AlIn3Sb3N (space group #160) by DFT (PBEsol) → In4Sb3N–Al4Sb3N mixing energy (P-43m endmembers as reference) -20.90 meV atom⁻¹